{"formula": "Pt(111) (clean) vs. a-SiO2 (4.1 OH nm⁻²)", "case": "initial uptake of RuO4 with no inhibitor, precursor pressure of 10 Pa", "xc": "transition-state theory on optB88-vdW//r²SCAN+rVV10 (no better than guessing on published processes)", "remark": "r2SCAN+rVV10 missed its lab check on sticking probabilities; first steps on ideal surfaces, not a film's selectivity; one patch of a glass that a learned potential made; the limits are for a further step that takes 1 s or no time; the slab has a lower form; this approach missed its lab check on selectivity; uptake on Pt(111) may be too high", "lower limit of the common logarithm of the Pt(111)-to-SiO2 uptake-rate ratio at 150 °C": 10.1, "lower limit of the common logarithm of the Pt(111)-to-SiO2 uptake-rate ratio at 250 °C": 9.0, "lower limit of the common logarithm of the Pt(111)-to-SiO2 uptake-rate ratio at 350 °C": 4.0, "upper limit of log10(R_Pt(111)/R_SiO2) for uptake at 150 °C": 22.2, "upper limit of log10(R_Pt(111)/R_SiO2) for uptake at 250 °C": 21.1, "upper limit of log10(R_Pt(111)/R_SiO2) for uptake at 350 °C": 20.3}